Calculated properties

TiGaB (P-6m2) by OFR2 => density of states within about 0.2 eV of the Fermi level 0.159 states/eV per atom, mean Fermi velocity 3.060 10⁵ m/s
Al2 Mo1 (Cmmm, #65) by LAK => density of states within about 0.2 eV of the Fermi level 0.689 states/eV per atom
Rh2Cu3 (R-3m), +1.5% biaxial strain in the (0001) plane, other dimensions held by DFT-HSE06 => density of states within about 0.2 eV of the Fermi level 0.585 states/eV per atom, energy relative to the unstrained cell 7.348 meV/atom, mean in-plane stress, positive in tension 5.859 GPa
N5 Ta2 Ti3 (P-6m2, #187), fixed Ta2W3N5 cell by r2SCAN+D3(BJ)-ATM => density of states within about 0.2 eV of the Fermi level 0.275 states/eV per atom, spin polarisation near the Fermi level -72.13 %, largest spin moment on one atom 0.598 μB
AgGaTe2 (silver gallium telluride) (R3m, #160), fixed AgInTe2 cell by HSE03 => density of states within about 0.2 eV of the Fermi level 0.165 states/eV per atom, mean Fermi velocity 3.125 10⁵ m/s
Fe1 Hf1 Nb1 (Imma, #74), fixed TaNbFe cell by HISS => density of states within about 0.2 eV of the Fermi level 0.461 states/eV per atom
RuPd2NiGe2 (P-4m2), +1% uniaxial strain along [001] by DFT-HSE06 => density of states within about 0.2 eV of the Fermi level 0.464 states/eV per atom
Co6 Mo1 Nb1 (P4/mmm, #123) by DFT-PBEsol => density of states within about 0.2 eV of the Fermi level 1.025 states/eV per atom, spin polarisation near the Fermi level -15.08 %, shear modulus (Hill average) 121.2 GPa, Young's modulus (Hill average) 313.8 GPa, elastic constant C11 354.8 GPa, elastic constant C12 211.2 GPa
Al1 Co1 Ge1 (P4/nmm, #129), (110)-plane biaxial strain: +1% by DFT-HSE06 => density of states within about 0.2 eV of the Fermi level 0.254 states/eV per atom, spin polarisation near the Fermi level 1.37 %, largest spin moment on one atom 0.955 μB, energy relative to the unstrained cell 2.272 meV/atom, mean in-plane stress, positive in tension 2.629 GPa
Rh1 Sn1 Zn1 (F-43m, #216) by rev-vdW-DF2 => density of states within about 0.2 eV of the Fermi level 0.513 states/eV per atom, mean Fermi velocity 8.203 10⁵ m/s
L12 zirconium trialuminide, under 12 GPa by vdW-DF3-opt1 => density of states within about 0.2 eV of the Fermi level 0.420 states/eV per atom, mean Fermi velocity 7.464 10⁵ m/s
ordered Nb0.25Ta0.75 (Immm, #71), under 8 GPa by rSCAN => density of states within about 0.2 eV of the Fermi level 1.245 states/eV per atom, mean Fermi velocity 4.767 10⁵ m/s